Computed values

r2SCAN+U run on Mn2Fe3V(PO4)6 (space group R3, no. 146) finished: average Bader volume of Mn = 11.4 Å^3, average Bader volume of Fe = 7.5 Å^3, average Bader volume of V = 6.3 Å^3, average Bader volume of P = 2.8 Å^3, average Bader volume of O = 15.3 Å^3
DFT (r2SCAN) run on MgRh2IrO6 (space group R3, no. 146) finished: average Bader volume of Mg = 4.6 Å^3, average Bader volume of Rh = 11.9 Å^3, average Bader volume of Ir = 12.0 Å^3, average Bader volume of O = 10.8 Å^3
DFT (r2SCAN) run on HfV2 (space group P63/mmc) finished: average Bader volume of Hf = 16.7 Å^3, average Bader volume of V = 16.7 Å^3
r2SCAN+rVV10 run on Cr2TiTe4 (space group C2/m) finished: average Bader volume of Cr = 12.6 Å^3, average Bader volume of Ti = 12.0 Å^3, average Bader volume of Te = 34.3 Å^3
r2SCAN+rVV10 run on C2H8Mn2N2Se2 (space group Pbca, no. 61) finished: average Bader volume of N = 13.5 Å^3, average Bader volume of H = 5.7 Å^3, average Bader volume of Mn = 14.5 Å^3, average Bader volume of C = 7.9 Å^3, average Bader volume of Se = 36.2 Å^3
r2SCAN+rVV10 run on AgHgI2 (space group P-1, no. 2) finished: average Bader volume of Ag = 21.8 Å^3, average Bader volume of Hg = 28.5 Å^3, average Bader volume of I = 42.4 Å^3
DFT (r2SCAN) run on bismuth sesquioxide (Bi2O3) (space group P2_1/c, no. 14) finished: average Bader volume of Bi = 20.7 Å^3, average Bader volume of O = 14.3 Å^3
DFT (r2SCAN) run on Ba2Pd4CuGa3 (space group P-4m2, no. 115) finished: average Bader volume of Ba = 24.8 Å^3, average Bader volume of Pd = 22.8 Å^3, average Bader volume of Cu = 16.2 Å^3, average Bader volume of Ga = 17.3 Å^3